Computed values

r²SCAN+rVV10 gives Pd5BiSe2 (space group I4/mmm) a reflectance at 450 nm of 57 %, a reflectance at 550 nm of 55 %, a reflectance at 633 nm of 50 % and a reflectance at 650 nm of 49 %.
r2SCAN predicts that Y4AgAl3 (space group P4/mmm) has a reflectance at 450 nm of 56 %, a reflectance at 550 nm of 59 %, a reflectance at 633 nm of 61 % and a reflectance at 650 nm of 61 %.
r2SCAN predicts that Ca3AgGa2 (space group Cmmm) has a reflectance at 450 nm of 49 %, a reflectance at 550 nm of 56 %, a reflectance at 633 nm of 63 % and a reflectance at 650 nm of 65 %.
r2SCAN predicts that MnCuZnGa (space group Pmmm) has a reflectance at 450 nm of 55 %, a reflectance at 550 nm of 59 %, a reflectance at 633 nm of 61 % and a reflectance at 650 nm of 61 %.
r2SCAN gives ScMg5Ag6 (space group Immm, #71) a reflectance at 450 nm of 74 %, a reflectance at 550 nm of 74 %, a reflectance at 633 nm of 73 % and a reflectance at 650 nm of 74 %.
r2SCAN predicts that La5PtGa2 (space group Pbam) has a reflectance at 450 nm of 57 %, a reflectance at 550 nm of 59 %, a reflectance at 633 nm of 60 % and a reflectance at 650 nm of 60 %.
r2SCAN gives MgZr6Bi (space group Amm2, #38) a reflectance at 450 nm of 56 %, a reflectance at 550 nm of 58 %, a reflectance at 633 nm of 58 % and a reflectance at 650 nm of 58 %.
r2SCAN predicts that V3Rh3Ir2 (space group Immm, #71) has a reflectance at 450 nm of 68 %, a reflectance at 550 nm of 67 %, a reflectance at 633 nm of 67 % and a reflectance at 650 nm of 67 %.
r2SCAN predicts that Sr2LaMg (space group P4mm, #99) has a reflectance at 450 nm of 54 %, a reflectance at 550 nm of 61 %, a reflectance at 633 nm of 61 % and a reflectance at 650 nm of 62 %.
r2SCAN predicts that V5Ru4Ir (space group P4/mmm, #123) has a reflectance at 450 nm of 63 %, a reflectance at 550 nm of 61 %, a reflectance at 633 nm of 60 % and a reflectance at 650 nm of 60 %.
r2SCAN predicts that AlP3 (space group R-3m, #166) has a reflectance at 450 nm of 52 %, a reflectance at 550 nm of 47 %, a reflectance at 633 nm of 49 % and a reflectance at 650 nm of 49 %.
r2SCAN predicts that Ni6ZnIn (space group P4/mmm) has a reflectance at 450 nm of 58 %, a reflectance at 550 nm of 66 %, a reflectance at 633 nm of 69 % and a reflectance at 650 nm of 68 %.